Calculations on a free-standing (-101) film of 8 cation layers cut from monoclinic (P21/c) HfO2 (with 1 × (3 O replaced by 2 N) on each face per 35 Å² cell) with HSE06 on r²SCAN+rVV10 geometries (remark: not checked against measurements; the k-mesh can miss a band edge) yield an average bulk-based EA of the two surfaces of 2.05 eV.
With transition-state theory on r²SCAN+rVV10, we obtain for one Ar atom in SiO$_2$ in the amorphous state (at one cell's bottleneck, in a ring of 8 Si and 8 O atoms, centred 2.03 Å from the nearest atom of the undisturbed glass, closest contact Ar to O 2.62 Å) (remark: not checked against measurements; a learned potential made the glass; uncertain by an order of magnitude or more) a base-10 logarithm of the gas permeability of that cell in mol/(m·s·Pa) at 25 °C in the dilute limit of -34.2, a base-10 logarithm of the gas permeability of that cell in mol/(m·s·Pa) at 200 °C in the dilute limit of -26.8, a base-10 logarithm of the gas permeability of that cell in mol/(m·s·Pa) at 400 °C in the dilute limit of -23.0 and a base-10 logarithm of the gas permeability of that cell in mol/(m·s·Pa) at 900 °C in the dilute limit of -19.2.
With LAK on r²SCAN geometries, we obtain for the metal with the most spin at an O vacancy (charge +1) in InGaZnO$_4$ in the amorphous state (remark: not checked against measurements; a learned potential made the glass; the isotropic part lacks core polarization; such forms are almost never the stable ones; most sites may ionize in a larger cell; some sites ionize in HSE06) an isotropic ¹¹⁵In hyperfine coupling (mean over 24 sites where that is In) of 2943 MHz, a lowest ¹¹⁵In Fermi contact hyperfine coupling over 24 sites where the metal in question is In of 945 MHz, a maximum ¹¹⁵In a$_{iso}$ across the 24 sites where that metal is indium of 4790 MHz, a scatter (1σ) of the isotropic ¹¹⁵In hyperfine coupling (over 24 sites where that is In) of 1112 MHz, an isotropic ¹¹⁵In hyperfine coupling (mean over the 16 sites where it's bonded to 4 O) of 3299 MHz and an isotropic ¹¹⁵In hyperfine coupling (mean over the 8 sites where it's bonded to 5 O) of 2230 MHz.
With RPBE//r²SCAN+rVV10, we obtain for the reaction BH3(g) + Cl* → BH2* + HCl(g) (exchange with a surface group; the two bonds swap partners) at a surface Si atom on Cl-covered Si(001)-2×1 (2.36 nm² cell) (remark: not checked against measurements) a reaction barrier with respect to the adsorbed initial state of 2.07 eV, an E(TS) − E(separated reactants) of 2.19 eV, an E(TS) − E(adsorbed products) of 1.40 eV and a maximum rise in energy from any state to a later one on the full reaction and desorption profile of 2.19 eV.
With optB88-vdW//r²SCAN+rVV10, we obtain for the reaction Mo(CO)6 → Mo(CO)5* + CO* at a full inhibitor layer of butylphosphonic acid (bound by BuPO3H2 → PC4H10O3* + ½ H2; 5.9 per nm²), less one molecule per cell, on clean (110) facet of Mo (1.54 nm² cell) (remark: not checked against measurements; from a constrained structure, not a true saddle; the reference layer relaxed to a lower form) a transition-state energy referenced to the reactants at infinite separation of 6.75 eV, a reaction barrier from the adsorbed state of 7.34 eV and a change in transition-state energy on inhibition, inhibited minus uninhibited, most favourable site on each surface of 11.06 eV.
Calculations on CH$_3$CH$_2$CH$_2$CH$_2$* → CH$_3$CH$_2$CH$_2$CH* + H* on Ru(10-11) with r²SCAN+rVV10//rev-vdW-DF2 (remark: the same calculation in rev-vdW-DF2 missed its lab check) yield an activation barrier relative to the adsorbed reactant of 0.39 eV.